Calculated properties

hybrid DFT (HSE06) gives the Pt2RhZn (100) surface (I4/mmm) (7.7 Å film) a net magnetization of 0.25 μB/atom. DFT (r2SCAN) gives the RhSbV (110) surface (F-43m) (8.5 Å film) a net magnetization of 0.35 μB/atom. DFT (PBEsol) predicts that a sheet of Li2ReBr6 (P-31m) (1 layer) (remark: not the ground state) has a net magnetization of 0.33 μB/atom. DFT (PBEsol) predicts that the M'-DyO4Ta (010) surface (5.4 Å film) (remark: not the ground state) has a net magnetization of 0.83 μB/atom. hybrid DFT (HSE06) predicts that half-Heusler AuHoPb has a net magnetization of 1.14 μB/atom. hybrid DFT (HSE06) gives the Br6CsMnY (11-20) surface (P312) (14.0 Å film) a net magnetization of 0.56 μB/atom. DFT (r2SCAN) gives NaTmS2 (R-3m) a net magnetization of 0.50 μB/atom. DFT (PBEsol) predicts that Cr5RbS8 (C2/m) has a net magnetization of 1.07 μB/atom. MGGAC gives CrZn8 (I4/mmm) a net magnetization of 0.40 μB/atom. DFT (PBEsol) predicts that the Co3W (100) surface (Pmmn) (6.1 Å film) has a net magnetization of 0.50 μB/atom. DFT (r2SCAN) gives Rh8Co (I4/mmm) (remark: not the ground state) a net magnetization of 0.23 μB/atom. DFT (PBEsol) predicts that the Ir2NiO6 (001) surface (P42/mnm) (9.2 Å film) has a net magnetization of 0.15 μB/atom. WC predicts that the CoFe3Pt4 (110) surface (P4/mmm) (3.8 Å film) has a net magnetization of 1.71 μB/atom. DFT (r2SCAN) predicts that InNi2Pu2 (P4/mbm) (remark: not the ground state) has a net magnetization of 2.11 μB/atom. hybrid DFT (HSE06) gives the As2Np (100) surface (P4/nmm) (9.8 Å film) a net magnetization of 1.04 μB/atom. DFT (r2SCAN) gives Cu2Fe4Ni3Pt3 (I4/mmm) a net magnetization of 1.22 μB/atom. DFT (r2SCAN) predicts that the Ga2MnO4 (110) surface (C2/m) (11.5 Å film) (remark: not the ground state) has a net magnetization of 0.71 μB/atom. DFT (r2SCAN) predicts that the Al4MnPd3 (110) surface (P4/mmm) (6.3 Å film) has a net magnetization of 0.47 μB/atom. DFT (PBEsol) predicts that Al3CuFe2 (P4/mmm) has a net magnetization of 0.04 μB/atom. DFT (PBEsol) predicts that AlCu4Rh2Ti5 (I4mm) has a net magnetization of 0.16 μB/atom. DFT (r2SCAN) predicts that EuH2 (Pnma) has a net magnetization of 2.33 μB/atom. DFT (PBEsol) predicts that the (100) surface of MgMnPd6 (I4mm) (3.9 Å film) has a net magnetization of 0.59 μB/atom. DFT (r2SCAN) predicts that HfO8TiV2 (Pm) has a net magnetization of 0.17 μB/atom. optB88-vdW predicts that the CrO4Pd (110) surface (I41md) (8.9 Å film) has a net magnetization of 0.15 μB/atom. DFT (r2SCAN) predicts that the (110) surface of ZrMnRh2 (Fm-3m) (8.9 Å film) has a net magnetization of 1.09 μB/atom. AM05 gives the (110) surface of FePdAl2 (P4/mmm) (4.1 Å film) a net magnetization of 0.62 μB/atom. HISS predicts that BiIr2O6 (P-31m) (remark: not the ground state) has a net magnetization of 0.33 μB/atom. hybrid DFT (HSE06) predicts that the BFe3 (010) surface (Pnma) (16.3 Å film) has a net magnetization of 1.97 μB/atom. LC-ωPBE gives BiGdS3 (Cm) a net magnetization of 1.40 μB/atom. DFT (PBEsol) gives the AsMnMo (110) surface (F-43m) (5.9 Å film) a net magnetization of 0.27 μB/atom. mBEEF predicts that Al3Dy (Pm-3m) has a net magnetization of 1.13 μB/atom. DFT (LDA) gives a film with its surfaces parallel to the (110) planes of GaV2 (about 11 Å thick, with Ge for the outermost Ga) a net magnetization of 0.12 μB/atom.